Calculated properties

crystal & system & functional & remark & initial-state part of the Ti 2p3/2 shift (relative to the substrate's own line) [eV] \\
\hline
chlorinated rutile TiO2(110), with 2.6 terminal Cl and 2.6 bridging Cl per nm² & surface Ti atom (bonded to 5 O, and to O of the adsorbate; 2.5 Å below the adsorbate-free surface's top heavy atom) beside intact adsorbed EtOH, adsorbed at a surface density of 0.87 × 10¹⁴ per cm² & r²SCAN ΔSCF on r²SCAN+rVV10 geometries & its lab check passed, but had no case like this; the substrate's Ti line converged slowly; less sure for a transition metal in a compound & 0.07 \\